First-principles data

Compound	Functional	Remark	Result
NiSi/Ga$_2$AsP(110) stack	r²SCAN with HSE06 band edges	this method failed a lab check: a barrier's change between two contacts on one III–V crystal; this method failed a lab check: a barrier's change between two nitrides or other such compounds on Si or Ge	electron barrier height 1.01 eV; hole barrier height 0.80 eV
P-421c Pd4Se(100) on P21/c SrBiO3(011)	r²SCAN+rVV10 with HSE06 band edges	this method failed a lab check: a barrier's change between two metals on one substrate	electron barrier height 0.51 eV; hole barrier height 0.58 eV
Pd(111) on a rutile-type GeO$_2$(110) substrate	r²SCAN+rVV10 with HSE06 band edges	-	electron barrier height 0.91 eV
Rh(001) on a corundum-type Ga$_2$O$_3$(11$\bar{2}$0) substrate	r²SCAN+rVV10 with HSE06 band edges	-	electron barrier height 1.15 eV
Cu(111) on a Li$_3$PO$_4$(010) substrate	r²SCAN+rVV10 with HSE06 band edges	-	electron barrier height 4.28 eV
Pd(001) on Pb-ended PbTiO3(100) (tetragonal perovskite structure)	r²SCAN+rVV10 with HSE06 band edges	-	electron barrier height 1.67 eV
film of I4/mmm Pt$_2$Si(101) on I4/m Ga$_2$Te$_5$(100)	r²SCAN+rVV10 with HSE06 band edges	this method failed a lab check: a barrier's change between two metals on one substrate	electron barrier height 1.03 eV; hole barrier height 0.46 eV
In(101) on a rutile-type SiO$_2$(100) substrate	r²SCAN+rVV10 with HSE06 band edges	-	electron barrier height 1.88 eV
Pnma Ni2Si(001) on Fm-3m ZrO2(110)	r²SCAN+rVV10 with HSE06 band edges	this method failed a lab check: a barrier's change between two metals on one substrate	electron barrier height 1.13 eV; hole barrier height 3.87 eV
a-La$_{0.8}$Ti$_{0.2}$O$_{1.37}$N$_{0.15}$ on top of 4H-SiC	r²SCAN with hybrid band edges	a learned potential made the glass; this method failed a lab check: barrier for electrons	CBO (La$_{0.8}$Ti$_{0.2}$O$_{1.37}$N$_{0.15}$ relative to 4H-SiC) 0.059 eV
monolayer MoS2 on Re(0001)	r²SCAN+rVV10 with HSE06 band edges	this method failed a lab check: a barrier's change between two contacts, against spectra	electron barrier height 0.58 eV; hole barrier height 1.497 eV
Nb(100)/monolayer phosphorene junction	r²SCAN+rVV10 with HSE06 band edges	the sheet didn't stay whole; this method failed a lab check: a barrier's change between two contacts, against spectra	electron barrier height 0.866 eV; hole barrier height 0.651 eV
film of Fm$\bar{3}$m TaC(100) on Fm$\bar{3}$m HfO$_2$(111)	r²SCAN+rVV10 with HSE06 band edges	this method failed a lab check: a barrier's change between two metals on one substrate	electron barrier height 1.02 eV; hole barrier height 4.41 eV
film of Fm$\bar{3}$m CoSi$_2$(111) on P$\bar{3}$m1 Ba$_5$Nb$_4$O$_{15}$(0001)	r²SCAN+rVV10 with HSE06 band edges	this method failed a lab check: a barrier's change between two metals on one substrate	electron barrier height 2.54 eV; hole barrier height 1.56 eV
Cr$_3$Si/Si(100) stack, with segregated La	r²SCAN with HSE06 band edges	this method failed its lab check	electron barrier height 0.38 eV; hole barrier height 0.74 eV
ErAu2 on Si(001)	r²SCAN with HSE06 band edges	this method failed its lab check; 4f levels left out	electron barrier height -0.01 eV; hole barrier height 1.13 eV
Cu(001) on an YTaO$_4$($\bar{1}$11) substrate	r²SCAN+rVV10 with HSE06 band edges	-	electron barrier height 1.57 eV
a-Zr$_{0.8}$Mg$_{0.2}$O$_{1.8}$ on top of 4H-SiC	r²SCAN with hybrid band edges	a learned potential made the glass; this method failed a lab check: barrier for electrons	CBO (Zr$_{0.8}$Mg$_{0.2}$O$_{1.8}$ relative to 4H-SiC) 0.545 eV
Pb(001) on a Ta$_2$O$_5$(110) substrate	r²SCAN+rVV10 with HSE06 band edges	-	electron barrier height 1.73 eV
NbN/ZnO(000$\bar{1}$) stack	r²SCAN with HSE06 band edges	this method failed its lab check	electron barrier height 0.21 eV; hole barrier height 2.29 eV
Ni$_2$Si/Si(100) stack, with segregated H	r²SCAN with HSE06 band edges	this method failed its lab check	electron barrier height 0.55 eV; hole barrier height 0.57 eV
film of Pnma PtSi(100) on Fd$\bar{3}$m Ge(111)	r²SCAN+rVV10 with HSE06 band edges	this method failed a lab check: a barrier's change between two metals on one substrate	electron barrier height 0.81 eV; hole barrier height -0.14 eV
amorphous Sc0.8Ti0.2O1.6 on GaN	r²SCAN with hybrid band edges	a learned potential made the glass; this method failed a lab check: barrier for electrons	CBO (Sc$_{0.8}$Ti$_{0.2}$O$_{1.6}$ relative to GaN) 1.505 eV
film of I4$_1$md TaAs(101) on P2$_1$/c SrBiO$_3$(10$\bar{1}$)	r²SCAN+rVV10 with HSE06 band edges	this method failed a lab check: a barrier's change between two metals on one substrate	electron barrier height -0.02 eV; hole barrier height 1.11 eV